Computed values

Formula, Symmetry, Theory, Elastic tensor component C13 [GPa], Elastic tensor component C33 [GPa], Elastic tensor component C44 [GPa], Voigt-Reuss-Hill Poisson ratio ν_VRH
C6H8FNSe2, "P4_1, tetragonal", rVV10, 11.95, 18.05, 11.29, 0.316